Within RPBE//r2SCAN+rVV10, the reaction Si2Cl6(g) → SiCl3* + SiCl3* (dissociative adsorption) at the two atoms of one dimer (bare Si and bare Si) on otherwise H-passivated Si(001)-2×1 surface (surface supercell of 2.36 nm²) (remark: not checked against measurements) is found to have an adsorption energy prior to reaction, negative for binding of 0.63 eV and an energy of reaction, from isolated reactants to product of -1.31 eV.
tetragonal P42/nmc HfO₂ with Y substituting 6.25% of the cation sites and charge-compensating vacancies on 1.56% of the O sites (unstressed, disorder represented by a single Hf₃₀Y₂O₆₃ quasirandom cell) was studied in r2SCAN+rVV10, where its mean qB(Y) equals 2.26 e, its mean qB(Hf) equals 2.74 e and its mean qB(O) equals -1.38 e.
The 9 O atoms (those within 4 Å of the defect) at an O vacancy (charge +2; the missing O was bonded to 3 In and 1 Ga; nearest metals In at 2.2 Å, In at 2.3 Å, Ga at 2.3 Å, In at 2.7 Å and In at 3.4 Å) in a-InGaZnO₄ (cooling rate 270 K/ps) was studied in r²SCAN (remark: not checked against measurements; a learned potential made the glass; the structure isn't a minimum in HSE06; without the cell's charged background, about 0.2 eV higher per unit of positive charge), where its average initial-state O 1s core-level binding energy shift relative to the same atoms in the defect-free structure equals 0.32 eV.
Within B2GP-PLYP-D3(BJ)//ωB97X-D3(BJ), the gas-phase dissociative ionization e⁻ + SnF(OH) → Sn(OH) + F⁺ + 2 e⁻ (remark: not checked against measurements) is found to have a thermochemical threshold Eth(0 K) of 22.67 eV.